A (110) slab of LiAuGa2 in Fm-3m was studied in DFT-r2SCAN, where its γ_surf equals 0.5 J m-2.

A (210) slab of Pb2AlTaO6 in Fm-3m was studied in DFT-r2SCAN, where its γ_surf equals 1.0 J m-2.